- gas-phase silylation reaction HfF$_{4}$ + SiH$_{4}$ → Hf(SiH$_{3}$)F$_{3}$ + HF: PW6B95-D3(BJ)//ωB97X-D3(BJ) (remark: not checked against measurements; the saddle lies below the separated products) enthalpy of activation at 298 K (singlet pathway, from separated reactants) 196.1 kJ mol⁻¹
- gas-phase reaction Zn(NEt2)2 → Zn(NHEt)(NEt2) + C2H4: PBE0-D3(BJ) (remark: not checked against measurements) enthalpy of activation at 298 K (one step) 257.7 kJ mol⁻¹, one-step activation entropy at 298 K and 1 bar 13 J/(mol K)
- gas-phase reaction SeMe2 + NH3 → SeMe(NH2) + CH4: ωB97M(2)//ωB97M-V (remark: not checked against measurements; the program warned about an electronic state; the barrier from the reactants' complex may be much higher) H$_{TS}$ − ΣH(separated reactants) at 298 K, one step 371.9 kJ mol⁻¹
- gas-phase reaction Sc(N(CH3)2)3 → Sc(CH3NCH2)(N(CH3)2) + HN(CH3)2: CCSD(T)//PBE0-D3(BJ) (remark: the same calculation in ωB97M-V missed its lab check on main-group barriers; the saddle lies below the separated products) activation enthalpy at 298 K (one step) 154.6 kJ mol⁻¹
- protolytic cleavage of a ligand from RhCl(CO)2 by (CH3)2NNH2 yielding Rh(CH3N(CH3)NH)(CO)2 and HCl in the gas phase: PW6B95-D3(BJ)//ωB97X-D3(BJ) (remark: the same calculation in ωB97M-V missed its lab check on activation energies; the saddle lies below the separated products) enthalpy of activation at 298 K (singlet pathway, from separated reactants) -45.0 kJ mol⁻¹
- vapor-phase oxidative addition (OA) step RhCl(CO) + CH$_{3}$OH → RhH(CH$_{3}$O)Cl(CO): PW6B95-D3(BJ)//ωB97X-D3(BJ) (remark: the same calculation in ωB97M-V missed its lab check on activation energies) Δ‡H at 298 K (triplet PES, referenced to separated reactants) 135.3 kJ mol⁻¹
- gas-phase reaction Al(C2H5)I2 → AlHI2 + C2H4: PBE0-D3(BJ) (remark: the same calculation in ωB97M-V missed its lab check on main-group barriers; the saddle lies below the separated products) activation enthalpy at 298 K (one step) 140.5 kJ mol⁻¹, ΔS‡(298 K, 1 bar), single step -18 J/(mol K)
- the gas-phase reaction Si(CH3)3(N(CH3)2) + Si(O)(OSiH3)3 → Si(CH2)(CH3)2(N(CH3)2) + Si(OH)(OSiH3)3, second reactant: a molecular model of a non-bridging oxygen, which is an Si-O radical; surface modeled: silica: PBE0-D3(BJ)//ωB97X-D3(BJ) (remark: not checked against measurements) ΔH‡(298 K) relative to separated reactants on the doublet surface -38.7 kJ mol⁻¹
- the gas-phase oxidative addition IrCl(CO)2 + SiH2Cl2 → Ir(SiH2Cl)Cl2(CO)2: ωB97M-V//ωB97X-D3(BJ) (remark: this method missed its lab check on activation energies) enthalpy of activation at 298 K (singlet pathway, from separated reactants) -37.9 kJ mol⁻¹
- the gas-phase reaction Si(nPr)F3 → SiHF3 + propene: PBE0-D3(BJ) (remark: not checked against measurements) enthalpy of activation at 298 K (one step) 320.2 kJ mol⁻¹, one-step activation entropy at 298 K and 1 bar -5 J/(mol K)
- the gas-phase reaction BH2(nPr) → BH + C3H8: PBE0-D3(BJ) (remark: not checked against measurements) enthalpy of activation at 298 K (one step) 383.9 kJ mol⁻¹, one-step activation entropy at 298 K and 1 bar 2 J/(mol K)
- gas-phase ligand exchange SiH2I2 + SiH2Cl2 → SiH2ClI + SiH2ClI: CCSD(T)//ωB97X-D3(BJ) (remark: not checked against measurements; its basis overbinds saddles with such heavy atoms, so the barrier is probably too low) enthalpy of activation at 298 K (singlet pathway, from separated reactants) 151.7 kJ mol⁻¹